Computed values

cubic diamond (carbon), substitutional Y dopant (YC), charge state q = 0, spin S = 1/2 by HSE06 hybrid DFT (remark: from a small supercell, whose images affect the defect strongly) => dNN(Y–C) 1.92 Å, Y–C distance to the 2nd nearest C atom 1.92 Å, Y–C distance (3rd to 4th nearest C atoms) 2.02 Å